MnFeNi6 (P4/mmm), +3% uniaxial strain along [001] by PBE → net spin moment 1.2 μ_B/atom
Sb2Te3, sheet by HSE06@PBE → computed Eg^dir 1.191 eV
BiI (Pm-3m) by LDA (VWN) (remark: doubtful) → DOS near EF (about ±0.2 eV) 0.785 states/eV per atom
SnBe3 (P-6m2, No. 187) by PBEsol → E_form 0.7 eV atom⁻¹